Within GLLB-SC, trigonal Na₂BaMgPNO₈ [P3, No. 143] is found to have a calculated smallest direct gap of 7.871 eV.

monoclinic ordered W₀.₇₅Mo₀.₂₅O₃ [Cm, No. 8] (uniaxial strain ∥ [100]: +1.2%) was studied in HSE06@PBE, where its calculated smallest direct gap equals 2.931 eV.